Calculations on triclinic C10H10CuN6O6 (P-1, triclinic) with r2SCAN+rVV10 yield a B_0 of 20 GPa.
Calculations on monoclinic BaAgScSe3 (P21/m, monoclinic) with r2SCAN+rVV10 yield a B_0 of 50 GPa.
Calculations on tetragonal Pd3Ga (I4/mcm, tetragonal) with r2SCAN meta-GGA yield a B_0 of 169 GPa.
Calculations on Sr3AlTi2O9 (P-3m1) with r2SCAN meta-GGA yield a B_0 of 180 GPa.
Calculations on monoclinic ZnFe2(SeO3)4 (Pc, monoclinic) with r2SCAN+U yield a B_0 of 53 GPa.
With r2SCAN meta-GGA, we obtain for triclinic Li8NbO6 (P-1, triclinic) a B_0 of 105 GPa.
Calculations on orthorhombic Ti6RhGa5 (Immm, orthorhombic) with r2SCAN meta-GGA yield a B_0 of 132 GPa.
Calculations on monoclinic WMo4 (C2/m, monoclinic) with r2SCAN meta-GGA yield a B_0 of 282 GPa.